First-principles data

| formula | space group | theory | remark | compression modulus [GPa] |
|---|---|---|---|---|
| YFeIn5 intermetallic | P4/mmm, #123 | PET-OMat-S (machine-learned potential) | not the ground state | 48 |
| FeAgCu2 | I-4m2 | MACE-MPA-0 (machine-learned potential) | - | 131 |
| Ta3Co2 | I4/mmm | DFT-PBEsol | - | 223 |
| Fe2Co2Pt4Ni5 intermetallic | Cm, #8 | PET-OMat-S (machine-learned potential) | - | 175 |